First-principles data

| crystal | symmetry | functional | remark | result |
|---|---|---|---|---|
| Pt12Cu3Al | P4/mmm | DFT-r2SCAN | - | states at Fermi level with spin-orbit coupling 0.83 per eV per atom; cohesive energy with spin-orbit coupling 5.07 eV/atom |
| Ba1 Ga2 Ir2 | I4/mmm | DFT-r2SCAN | - | interband ε2 (3 eV) 11; interband ε2 (5 eV) 6.5 |
| O7 Pu1 S1 Te1 | P2<sub>1</sub>/c | r²SCAN+rVV10 | - | elastic constant (C11) 76.0 GPa; elastic constant (C12) 21.8 GPa; elastic constant (C13) 46.4 GPa; elastic constant (C22) 139 GPa; elastic constant (C23) 35.8 GPa; elastic constant (C33) 159 GPa |
| Y3Fe2B2N3 | I4/mmm | DFT-r2SCAN | - | net moment 0.32 μB per atom |
| La3SbSe2 | Immm | r²SCAN+rVV10 | metallic, and in good metals electrons carry most of the heat | bulk over shear modulus 1.88; longitudinal sound speed 4.28 km/s; transverse sound speed 2.39 km/s; mean sound speed 2.66 km/s; Debye temperature 254 K; minimum lattice thermal conductivity 0.52 W/(m K) |
| Ge8 Ir1 Y4 | Pmm2 | DFT-r2SCAN | - | permittivity at 633 nm (ε1) 0.45; permittivity at 633 nm (ε2) 14 |
| NaTlCdCl6 | P-31c | r²SCAN+rVV10 shifted to the HSE06 gap | - | refractive index at 589 nm (across c) 1.92; refractive index at 589 nm (along c) 1.90 |
| Ba1 Mn6 O12 | C2/m | r²SCAN+U | - | bulk over shear modulus 2.98; longitudinal sound speed 6.30 km/s; transverse sound speed 3.04 km/s; mean sound speed 3.41 km/s; Debye temperature 455 K; minimum lattice thermal conductivity 1.4 W/(m K) |
| At1 Fr1 Mn1 O6 | P312 | r²SCAN+U | - | distance to the next valence band of its spin 0.12 eV |
| In1 Ru2 Sc1 | Fm-3m | DFT-r2SCAN | - | states at the Fermi level 1.20 per eV per atom |
| Cl3 Cs2 Cu1 F1 | Immm | r²SCAN+rVV10 | - | volume 27.2 Å³ per atom |
| Fr3CoO3 | P21/m | r²SCAN+U+rVV10 | - | volume 26.2 Å³ per atom |